Computed values

- the reaction (CH3)3CNH2* → CH3C(CH2)(CH3)NH2* + H* on Ru(0001) precovered with 1.3 dmpd per nm², 1.59 nm² cell, dmpd: 2,4-dimethylpentadienyl: harmonic transition-state theory on optB88-vdW//rev-vdW-DF2 (remark: the same calculation in rev-vdW-DF2 missed its lab check on clean surfaces' barriers; may be too fast, as any rise to the separated fragments isn't counted) log10 of the forward rate constant in s⁻¹ at 200 °C 5.0, log10 of the forward rate constant in s⁻¹ at 300 °C 6.3, log10 of the forward rate constant in s⁻¹ at 400 °C 7.2
- SiO2 (amorphous, 4.1 surface OH per nm²), Mg atom (bonded to 6 C, and to 2 O of the surface) of intact adsorbed MgCp2, adsorption density 0.69 nm⁻²: PBEsol ΔSCF on r2SCAN+rVV10 geometries (remark: not checked against measurements; one small patch, and a learned potential made the glass; the surface is metastable, as it has a lower form; partly dissociated, with a bond stretched by over 18%) Mg 2p3/2 core-level binding-energy shift relative to Mg with 10 C neighbours in gaseous bis(cyclopentadienyl)magnesium -0.48 eV
- HfZrO4 (Pc), Ga on Hf's site next to a vacancy of O, polar orthorhombic phase, Hf and Zr in alternate (001) planes, charge +2, spin 1/2, on the O site with 2 Hf and 1 Zr at a mean 2.11 Å, about C1 symmetry, nucleus: O with 1 Ga at 2.01 Å, 1 Zr at 2.32 Å and 1 Hf at 2.41 Å, with the most spin: r2SCAN on HSE06 geometries (remark: in a test radical the isotropic part was over 25% off the all-electron value) isotropic ¹⁷O hyperfine constant A_iso -100 MHz, A_dip(¹⁷O) (A∥ = A_iso + 2A_dip) -119 MHz
- clean Si(111)-2×2 with adatoms, band of the antisymmetric Ge-H stretch of GeH3 bonded to Si (4 modes per cell) at the reacting site after the step Ge2H6(g) → GeH3* + GeH3* (at an adatom and the nearest rest atom (bare Si and bare Si)), 1.5 nm² per periodic cell: PBEsol (remark: not checked against measurements; the product may have lower forms) infrared intensity I⊥ (per cell, field perpendicular to the surface plane) 0.3 km/mol